DFT-r2SCAN run on orthorhombic Ag2SbTe (space group No. 38) finished: L* (CIELAB colour) = 78, a* value = 6, CIE 1976 b* coordinate = 0.00, C* value in CIELAB color space = 6
DFT-r2SCAN run on orthorhombic MgIn8Ga2 (space group No. 65) finished: L* (CIELAB colour) = 96, a* value = 0.00, CIE 1976 b* coordinate = 0.00, C* value in CIELAB color space = 0.00
DFT-r2SCAN run on tetragonal TiFeCo2 (space group No. 123) finished: L* (CIELAB colour) = 79, a* value = 0.00, CIE 1976 b* coordinate = 0.00, C* value in CIELAB color space = 0.00
DFT-r2SCAN run on monoclinic Au5In (space group No. 12) finished: L* (CIELAB colour) = 86, a* value = 2, CIE 1976 b* coordinate = 10, C* value in CIELAB color space = 10
DFT-r2SCAN run on monoclinic CaMg3Zn3 (space group No. 11) finished: L* (CIELAB colour) = 88, a* value = -1, CIE 1976 b* coordinate = -1, C* value in CIELAB color space = 1
DFT-r2SCAN run on Ag2Au3In (space group Pmmn) finished: L* (CIELAB colour) = 92, a* value = -4, CIE 1976 b* coordinate = 18, C* value in CIELAB color space = 18
DFT-r2SCAN run on rhombohedral La2Mg15In2 (space group No. 166) finished: L* (CIELAB colour) = 88, a* value = 2, CIE 1976 b* coordinate = 2, C* value in CIELAB color space = 2
DFT-r2SCAN run on Mg5TiRh6 (space group Cmmm) finished: L* (CIELAB colour) = 78, a* value = 0.00, CIE 1976 b* coordinate = 1, C* value in CIELAB color space = 1
DFT-r2SCAN run on orthorhombic NbPtAu (space group No. 63) finished: L* (CIELAB colour) = 78, a* value = 3, CIE 1976 b* coordinate = 1, C* value in CIELAB color space = 3
DFT-r2SCAN run on orthorhombic Sc2MgNb (space group No. 65) finished: L* (CIELAB colour) = 80, a* value = 1, CIE 1976 b* coordinate = 4, C* value in CIELAB color space = 4
DFT-r2SCAN run on tetragonal Ta4NiRh (space group No. 97) finished: L* (CIELAB colour) = 81, a* value = 1, CIE 1976 b* coordinate = 3, C* value in CIELAB color space = 3
DFT-r2SCAN run on rhombohedral ZnF3 (space group No. 167) finished: L* (CIELAB colour) = 74, a* value = 3, CIE 1976 b* coordinate = -16, C* value in CIELAB color space = 17
DFT-r2SCAN run on hexagonal BaAu2Al (space group No. 194) finished: L* (CIELAB colour) = 82, a* value = -7, CIE 1976 b* coordinate = 17, C* value in CIELAB color space = 18
DFT-r2SCAN run on orthorhombic LaNi2Ga5 (space group No. 71) finished: L* (CIELAB colour) = 79, a* value = 1, CIE 1976 b* coordinate = 5, C* value in CIELAB color space = 5
DFT-r2SCAN run on rhombohedral YMgNi4Sn2 (space group No. 166) finished: L* (CIELAB colour) = 76, a* value = -1, CIE 1976 b* coordinate = 13, C* value in CIELAB color space = 13
DFT-r2SCAN run on HfTiZn2 (space group P4/mmm) finished: L* (CIELAB colour) = 79, a* value = 1, CIE 1976 b* coordinate = 5, C* value in CIELAB color space = 5
DFT-r2SCAN run on orthorhombic Y6Ir5Pd (space group No. 71) finished: L* (CIELAB colour) = 77, a* value = 6, CIE 1976 b* coordinate = 20, C* value in CIELAB color space = 21
DFT-r2SCAN run on orthorhombic Pd6Ag5Sb (space group No. 71) finished: L* (CIELAB colour) = 82, a* value = 0.00, CIE 1976 b* coordinate = 7, C* value in CIELAB color space = 7
DFT-r2SCAN run on tetragonal Mg3Rh5Si2 (space group No. 127) finished: L* (CIELAB colour) = 78, a* value = 1, CIE 1976 b* coordinate = 6, C* value in CIELAB color space = 6
DFT-r2SCAN run on orthorhombic LaGaSi (space group No. 51) finished: L* (CIELAB colour) = 77, a* value = 3, CIE 1976 b* coordinate = 8, C* value in CIELAB color space = 8
DFT-r2SCAN run on tetragonal Ba2PdZn3Sn4 (space group No. 115) finished: L* (CIELAB colour) = 79, a* value = -5, CIE 1976 b* coordinate = 1, C* value in CIELAB color space = 5
DFT-r2SCAN run on tetragonal Sr2MgCu3As4 (space group No. 115) finished: L* (CIELAB colour) = 64, a* value = -4, CIE 1976 b* coordinate = -5, C* value in CIELAB color space = 7
r²SCAN+rVV10 run on orthorhombic Ba2ZnN (space group No. 62) finished: L* (CIELAB colour) = 61, a* value = 1, CIE 1976 b* coordinate = 1, C* value in CIELAB color space = 2
DFT-r2SCAN run on ScMgPd4In2 (space group R-3m) finished: L* (CIELAB colour) = 75, a* value = 0.00, CIE 1976 b* coordinate = 5, C* value in CIELAB color space = 5
DFT-r2SCAN run on Sc2Rh6P (space group Fm-3m) finished: L* (CIELAB colour) = 82, a* value = -2, CIE 1976 b* coordinate = 8, C* value in CIELAB color space = 8
DFT-r2SCAN run on TiNbCAs (space group P63mc) finished: L* (CIELAB colour) = 75, a* value = 1, CIE 1976 b* coordinate = 0.00, C* value in CIELAB color space = 1
DFT-r2SCAN run on Ag3BiO4 (space group P-43n) finished: L* (CIELAB colour) = 60, a* value = -7, CIE 1976 b* coordinate = -7, C* value in CIELAB color space = 10
DFT-r2SCAN run on tetragonal YAg2SnS4 (space group No. 119) finished: L* (CIELAB colour) = 57, a* value = 4, CIE 1976 b* coordinate = -8, C* value in CIELAB color space = 9
DFT-r2SCAN run on hexagonal CaAu6Zn2 (space group No. 191) finished: L* (CIELAB colour) = 84, a* value = 2, CIE 1976 b* coordinate = 2, C* value in CIELAB color space = 3
DFT-r2SCAN run on orthorhombic Ni2SnP (space group No. 62) finished: L* (CIELAB colour) = 80, a* value = 2, CIE 1976 b* coordinate = 6, C* value in CIELAB color space = 6
DFT-r2SCAN run on tetragonal Fe2CoAlC (space group No. 123) finished: L* (CIELAB colour) = 70, a* value = 2, CIE 1976 b* coordinate = 1, C* value in CIELAB color space = 2
DFT-r2SCAN run on cubic Ti3Te (space group No. 221) finished: L* (CIELAB colour) = 80, a* value = -3, CIE 1976 b* coordinate = 7, C* value in CIELAB color space = 8